calcium monoaluminate (space group P2_1/m, No. 11) / a photodiode's simulation (drift-diffusion, with HSE06's gap and AMSET on r²SCAN's bands) / bandwidth-efficiency product: 0.00 GHz / quantum efficiency under 193 nm illumination: 0.00 %